At the MACE-MPA-0 (machine-learned potential) level, O6 Pb2 Ti1 Zr1 (Imm2) shows a formation energy of -2.52 eV atom⁻¹. According to GGA-PBE, Mg3Hg3Zn2S8 (C2/m) has a formation energy of -0.66 eV atom⁻¹. According to GGA-PBE, Ba2LaSbO6 (R-3) has a formation energy of -2.59 eV atom⁻¹. According to TPSS, Ge1 Sc2 Te4 (Cmme) (remark: doubtful: it includes the strain energy of another functional's geometry) has a formation energy of -0.85 eV atom⁻¹.